| formula | case | theory | remark | result |
|---|---|---|---|---|
| amorphous Ga-Zn oxide (Ga:Zn = 1:5) | Zn atom (bonded to 4 O; 3.34 Å from the defect) at interstitial H (charge -1; as H on metal; nearest metals Zn at 1.7 Å, Zn at 2.0 Å, Zn at 2.4 Å, Zn at 2.5 Å and Zn at 2.9 Å) | DFT-r2SCAN | such values missed their lab check; a learned potential made the glass; usually not the lowest form at this charge | ⁶⁷Zn quadrupole coupling constant (C_Q) 24.3 MHz; ηQ 0.48 |
| non-crystalline In–Ga–Zn oxide with [In]:[Ga]:[Zn] = 1:3:6 | Zn atom (bonded to 4 O at 1.89 to 2.03 Å), pristine, quenched model 6 | DFT-r2SCAN | such values missed their lab check; a learned potential made the glass | ⁶⁷Zn quadrupole coupling constant (C_Q) 20.2 MHz; ηQ 0.80 |
| non-crystalline In–Ga–Zn oxide with [In]:[Ga]:[Zn] = 4:2:3 | Zn atom (bonded to 5 O; to 4 O without the defect; 2.70 Å from the defect) at interstitial H (charge -1; as H on metal; nearest metals Zn at 1.6 Å, In at 2.0 Å, Zn at 2.7 Å, Zn at 2.8 Å and Zn at 3.1 Å) | LAK on r2SCAN geometries | such values missed their lab check; a learned potential made the glass; usually not the lowest form at this charge; includes a lasting rearrangement of the glass | ⁶⁷Zn quadrupole coupling constant (C_Q) 20.1 MHz |
| amorphous oxide of In and Zn in the atomic ratio 1:5 | Zn atom (with a share of the trapped electrons; neighbours O at 1.93, 1.99 and 2.00 Å; nearest metal Zn at 2.43 Å; 2.31 Å from the defect) at interstitial H (charge -1; as a hydroxyl; nearest metals Zn at 2.0 Å, Zn at 2.3 Å, Zn at 2.5 Å, Zn at 2.5 Å and Zn at 2.8 Å) | HSE06 on r2SCAN geometries | such values missed their lab check; a learned potential made the glass; it may ionize in a larger cell; metals trap two of the electrons, and in HSE06 such forms are almost never as stable as charge +1 | ⁶⁷Zn quadrupole coupling constant (C_Q) 9.8 MHz; ηQ 0.39 |